Compound	System	Theory	Remark	Result
H2O(ad) → OH(ad) + H(ad) on EtCp/Ir(111) (EtCp precoverage 1.9 × 10¹⁴ cm⁻²)	surface cell area 1.61 nm²	harmonic transition-state theory on RPBE//rev-vdW-DF2	-	log10(kf/s⁻¹) at 200 °C 2.0; log10(kf/s⁻¹) at 300 °C 3.6; log10(kf/s⁻¹) at 400 °C 4.7; log10(k_rev/s⁻¹) at 300 °C, per site at unit coverages 5.2; log10 of the unblocked reaction probability per gas-surface encounter at 300 °C (no blocking by the layer) -11.1
CH3CH2I* → C2H5* + I*, Ru(0001), 1.9 chd nm⁻² precoverage	1.59 nm² cell, chd: 1,3-cyclohexadiene	harmonic transition-state theory on RPBE//rev-vdW-DF2	further bonds break past the saddle	log10(kf/s⁻¹) at 200 °C 11.6; log10(kf/s⁻¹) at 300 °C 11.8; log10(kf/s⁻¹) at 400 °C 11.9; log10(k_rev/s⁻¹) at 300 °C, per site at unit coverages 1.5
reaction Rh(acac)(CO)2* → Rh(CH3C(O)CHC(CH2)O)(CO)2* + H* on Rh(100)	acac: acetylacetonate	harmonic transition-state theory on optB88-vdW//rev-vdW-DF2	the same calculation in rev-vdW-DF2 missed its lab check on barriers	log10(kf/s⁻¹) at 200 °C 8.9; log10(kf/s⁻¹) at 300 °C 9.7; log10(kf/s⁻¹) at 400 °C 10.3; log10(k_rev/s⁻¹) at 300 °C, per site at unit coverages 8.0; log10 of the reactive sticking coefficient at 300 °C 0.0
the reaction AlH3F* + RuF4* → RuHF4* + AlH2F* on Al/Ru-terminated RuAl(110)	-	harmonic transition-state theory on optB88-vdW//rev-vdW-DF2	the same calculation in rev-vdW-DF2 missed its lab check on barriers; the path may rise further; only an estimate, as no saddle converged; further bonds break past the saddle	lg(kf/s⁻¹) at 200 °C, site-normalised, unit coverages 8.2; lg(kf/s⁻¹) at 300 °C, site-normalised, unit coverages 9.1; lg(kf/s⁻¹) at 400 °C, site-normalised, unit coverages 9.7; log10(k_rev/s⁻¹) at 300 °C, per site at unit coverages 8.6
fragmentation of adsorbed CH3NH2 into CH3 and NH2 adspecies on Al-terminated NiAl(100)	-	harmonic transition-state theory on r2SCAN+rVV10//rev-vdW-DF2	the same calculation in rev-vdW-DF2 missed its lab check on barriers	log10(kf/s⁻¹) at 200 °C -6.1; log10(kf/s⁻¹) at 300 °C -2.7; log10(kf/s⁻¹) at 400 °C -0.3; log10(k_rev/s⁻¹) at 300 °C, per site at unit coverages -19.2; log10 of the reactive sticking coefficient at 300 °C -6.0
reaction MoO2(acac)2* → MoO2(acac)* + acac* on Mo(321) precovered with 5.4 CH3 per nm²	1.67 nm² cell, acac: acetylacetonate	harmonic transition-state theory on optB88-vdW//rev-vdW-DF2	the same calculation in rev-vdW-DF2 missed its lab check on clean surfaces' barriers; the layer rearranges into a higher form than its reference, and a lower one may exist; the barrier may be far too high, as the path may not begin at the reactant's lowest pose; the search may have missed a lower arrangement of the layer; DFT didn't follow the whole path; may be too fast, as any rise to the separated fragments isn't counted	log10(kf/s⁻¹) at 200 °C -0.8; log10(kf/s⁻¹) at 300 °C 1.6; log10(kf/s⁻¹) at 400 °C 3.3
surface reaction Hf(NH)F2_ads → Hf(NH)F_ads + F_ads on HfN(100), Hf/N termination	-	harmonic transition-state theory on RPBE//rev-vdW-DF2	-	log10(kf/s⁻¹) at 200 °C 0.6; log10(kf/s⁻¹) at 300 °C 2.6; log10(kf/s⁻¹) at 400 °C 4.0; log10(k_rev/s⁻¹) at 300 °C, per site at unit coverages 4.0
reaction SiH3Cl* → SiH3* + Cl* on Si-terminated CoSi2(111) precovered with 2.7 Me-amd per nm²	1.49 nm² cell, Me-amd: N,N'-dimethylacetamidinate	harmonic transition-state theory on r2SCAN+rVV10//rev-vdW-DF2	the same calculation in rev-vdW-DF2 missed its lab check on clean surfaces' barriers; the layer has a lower arrangement that the search missed; the saddle is mainly another motion than the bond's breaking	log10(kf/s⁻¹) at 200 °C 3.1; log10(kf/s⁻¹) at 300 °C 4.6; log10(kf/s⁻¹) at 400 °C 5.6
elementary step *SiHI2 → *SiHI + *I on the Si/Ti-terminated (131) facet of TiSi2 (C54 structure, a < b < c)	-	harmonic transition-state theory on RPBE//rev-vdW-DF2	-	log10(kf/s⁻¹) at 200 °C 12.0; log10(kf/s⁻¹) at 300 °C 12.1; log10(kf/s⁻¹) at 400 °C 12.2; log10(k_rev/s⁻¹) at 300 °C, per site at unit coverages 4.8
the reaction Co(tmeda)Cl2* + BH2* → Co(tmeda)Cl* + BH2Cl* on Co(0001)	tmeda: tetramethylethylenediamine	harmonic transition-state theory on rev-vdW-DF2	this method missed its lab check on barriers; a bond is so stretched that an adsorbate may be little more than its pieces; the barrier may be far too high, as the path may not begin at the reactant's lowest pose; the path's real top is probably higher; only an estimate, as no saddle converged; further bonds break past the saddle	lg(kf/s⁻¹) at 200 °C, site-normalised, unit coverages -4.7; lg(kf/s⁻¹) at 300 °C, site-normalised, unit coverages -1.7; lg(kf/s⁻¹) at 400 °C, site-normalised, unit coverages 0.3
SiI_ads → I_ads + Si_ads step on the Si-terminated Mo5Si3(110) surface	-	harmonic transition-state theory on r2SCAN+rVV10//rev-vdW-DF2	the same calculation in rev-vdW-DF2 missed its lab check on barriers; an earlier saddle may be higher	log10(kf/s⁻¹) at 200 °C 10.9; log10(kf/s⁻¹) at 300 °C 11.2; log10(kf/s⁻¹) at 400 °C 11.4; log10(k_rev/s⁻¹) at 300 °C, per site at unit coverages 7.7
reaction Ta((CH3)3CN)(HN(CH3)2)(N(CH3)2)(NH)* → Ta((CH3)3CN)(N(CH3)2)(NH)* + HN(CH3)2* on N-terminated ε-TaN(10-11)	-	harmonic transition-state theory on rev-vdW-DF2	this method missed its lab check on barriers; only an estimate, as no saddle converged	log10(kf/s⁻¹) at 200 °C 8.1; log10(kf/s⁻¹) at 300 °C 9.2; log10(kf/s⁻¹) at 400 °C 9.9; log10(k_rev/s⁻¹) at 300 °C, per site at unit coverages -2.9